Computed values

tetragonal K₂SrSnS₄ (No. 121), -1.5% biaxial strain in the (001) plane | r2SCAN | mean atomic volume: 26.4 A^3/atom
SnSi2O6 (Ima2) | rigid-ion Morse (force field) (remark: without LO-TO splitting) | highest Γ-point phonon frequency: 1046 cm^-1
tetragonal Hf₂N₂S (No. 139) | LC-ωPBE | mean atomic volume: 19.5 A^3/atom
Au2HgGeTe4 (I-42m) | r2SCAN+SOC | electronic density of states near the Fermi level (within about 0.2 eV): 0.099 states/eV per atom
hexagonal MnIn (No. 191) | r2SCAN | magnetic moment per atom: 1.83 μ_B/atom
tetragonal La₅TiIn₂N₂ (No. 139) | SevenNet-0 (machine-learned potential) | mean atomic volume: 24.7 A^3/atom
rhombohedral ordered Sn₀.₅Ge₀.₅S₀.₅Se₀.₅ (No. 160), at 1 GPa | SCAN+rVV10 | mean atomic volume: 23.3 A^3/atom
trigonal ordered Ga₀.₅Al₀.₅As₀.₅Sb₀.₅ (No. 156) | PET-OMat-S (machine-learned potential) | arithmetic mean of the Voigt and Reuss shear moduli: 31.83 GPa | Hill Young's modulus E_H: 79.80 GPa | elastic stiffness constant C11: 101.5 GPa | elastic stiffness constant C12: 36.57 GPa | elastic stiffness constant C13: 24.07 GPa | elastic stiffness constant C33: 113.2 GPa
LiCd2InS4 (I-42m) | HSE06 | lowest optical phonon frequency at Γ (imaginary shown as negative): 67.44 cm^-1
cubic TiNb₃C₄ (No. 221) | SevenNet-0 (machine-learned potential) | mean atomic volume: 11.2 A^3/atom
monoclinic IrAg₂Co₃ (No. 10) | LAK | magnetic moment per atom: 1.19 μ_B/atom
tetragonal W₃VGeSi₇ (No. 99) | PBEsol | resistivity ρ at 300 K: 22.7 μΩ·cm
orthorhombic VPd₃Au₂ (No. 65) | HSE06 (remark: not the ground state; doubtful) | ΔE_f: -0.38 eV/atom
NiAs-type magnesium sulphide | PBEsol on HSE06 bands + spin-orbit coupling | one-third of the trace of the electron mobility tensor at 300 K: 106.5 cm²/Vs | basal-plane electron mobility at 300 K: 93.05 cm²/Vs | c-axis electron mobility at 300 K: 133.3 cm²/Vs
MgNb2Ni3 (P4/mmm) | r2SCAN | lowest optical phonon frequency at Γ (imaginary shown as negative): 97.47 cm^-1
tetragonal Zn₂Cu (No. 129), -1.2% biaxial strain in the (001) plane | PET-OMat-S (machine-learned potential) (remark: without LO-TO splitting) | highest Γ-point phonon frequency: 208 cm^-1